At the r2SCAN+rVV10 level, SrHg(100) on top of monoclinic HfO2(111) shows a minimum distance across the interface d_min of 2.37 Å and an interfacial dipole shift of -0.15 eV.

According to r2SCAN+rVV10 with HSE06 band edges, P-3m1 BaMg2Sb2(0001) on P63/m Ca5P3O12F(0001) has a valence band lineup (BaMg2Sb2 measured from Ca5P3O12F) of 4.44 eV and a conduction band lineup (BaMg2Sb2 measured from Ca5P3O12F) of -1.94 eV.